First-principles data

## AlAs, neutral As-on-Al antisite, simulation box of 32 atoms
PBE results
mean radial shift ⟨Δr⟩ of the defect's first neighbours (negative if inward): 0.142 Å
greatest distance moved by any host atom: 0.142 Å

## M'-O$_4$TaY, neutral Y vacancy, simulation box of 24 atoms
PBE results
mean radial shift ⟨Δr⟩ of the defect's first neighbours (negative if inward): 0.161 Å
greatest distance moved by any host atom: 0.291 Å

## alpha-GaLiO$_2$ [R$\bar{3}$m, no. 166], neutral Li vacancy, simulation box of 28 atoms
LDA results
mean radial shift ⟨Δr⟩ of the defect's first neighbours (negative if inward): 0.065 Å
greatest distance moved by any host atom: 0.069 Å

## tetragonal SiSn$_3$ [P$\bar{4}$m2, no. 115], neutral Sn vacancy (next to 4 Sn), simulation box of 32 atoms
PBE results
mean radial shift ⟨Δr⟩ of the defect's first neighbours (negative if inward): -0.409 Å
greatest distance moved by any host atom: 0.556 Å